Simulation summary

| Compound | Symmetry | Case | Theory | Remark | Surface energy [J/m2] |
|---|---|---|---|---|---|
| Mg2Cd3S4Se | Imm2, orthorhombic | (100) facet, 8.2 Å film | HSE03 | doubtful: it includes the strain energy of another functional's geometry | 0.45 |